DD-PBE0 on HSE06 geometries run on monoclinic HfO2, barium-barium pair (Ba_Hf–Ba_Hf), spin-1/2 center with charge -1 and roughly C1 symmetry (remark: this charge is never the stable one) finished: total spin population on the Ba atoms = 0.02 electrons, total spin population on the Hf atoms = -0.02 electrons, total spin population on the O atoms = 1.00 electrons